RS-DDH run on F2 I2 O6 Sn1 (space group P2_1, no. 4), neutral iodine vacancy defect (Vac_I) (site 2 of 2), 44-atom supercell finished: theoretical HOMO-LUMO gap = 4.299 eV, total spin magnetic moment of the cell = 1 Bohr magnetons, maximum site-projected spin moment = 0.351 Bohr magnetons